DFT-r2SCAN predicts that the SnNi4La2Sb3 (111) surface in P-4m2 (NSP calculation) has a surface energy of 1.06 J/m2.
DFT-r2SCAN gives the InZn2SbO6 (2-1-16) surface in R3 (remark: may be polar) a surface energy of 1.47 J/m2.
DFT-r2SCAN gives the Al3Ti2Li (001) surface in P4/mmm a surface energy of 0.93 J/m2.
r2SCAN+rVV10 predicts that the Ti2HfN2 (103) surface in Immm has a surface energy of 2.08 J/m2.
DFT-r2SCAN gives the (111) surface of Sr8Al11SbO24Se2 in P-4 (remark: may be polar) a surface energy of 1.08 J/m2.
DFT-r2SCAN gives the NiCa16Si7O32 (100) surface in P1 a surface energy of 1.03 J/m2.
r2SCAN+U+rVV10 gives the V4Ti2O9 (112) surface in C2/c a surface energy of 1.65 J/m2.
r2SCAN+rVV10 gives the (110) surface of MgGeTeO6 in P42nm a surface energy of 1.51 J/m2.
DFT-r2SCAN gives the SnZnCu2TeSe3 (10-1) surface in Cm a surface energy of 0.40 J/m2.
DFT-r2SCAN predicts that the PbCdPd3S2 (0001) surface in R-3m has a surface energy of 0.36 J/m2.
DFT-r2SCAN predicts that the (100) surface of TiTaN in Cmmm has a surface energy of 2.42 J/m2.
DFT-r2SCAN predicts that the CdAg2SiTe3Se (110) surface in Cm has a surface energy of 0.30 J/m2.
DFT-r2SCAN gives the (11-20) surface of Fe3AlC in R-3m a surface energy of 2.28 J/m2.
RPBE gives the (10-1) surface of Bi4As3Te in Pm a surface energy of 0.12 J/m2.
DFT-PBEsol predicts that the spinel Rh2CdO4 (211) surface has a surface energy of 1.56 J/m2.
DFT-r2SCAN predicts that the Cu5Mg (210) surface in F-43m has a surface energy of 1.51 J/m2.